DFT results

Crystal	Space group	Theory	Result
Tm₃Pd₂Hg₃	P6̄2m, hexagonal	DFT-r2SCAN	mass per unit volume 12.62 g cm⁻³; decomposition energy (negative if stable) -26 meV atom⁻¹; electronic density of states at the Fermi level N(EF) 0.53 per eV per atom
NaSmTe₂	R3̄m, rhombohedral	r²SCAN+rVV10	mass per unit volume 5.50 g cm⁻³; decomposition energy (negative if stable) -94 meV atom⁻¹
PrCr₂Si₂C	P4/mmm, tetragonal	r²SCAN+rVV10	mass per unit volume 5.94 g cm⁻³; decomposition energy (negative if stable) 15 meV atom⁻¹; electronic density of states at the Fermi level N(EF) 0.43 per eV per atom
Y₃Ni₂Cu₉	Immm, orthorhombic	DFT-r2SCAN	mass per unit volume 7.48 g cm⁻³; decomposition energy (negative if stable) 44 meV atom⁻¹; cohesive energy 4.24 eV atom⁻¹; electronic density of states at the Fermi level N(EF) 0.46 per eV per atom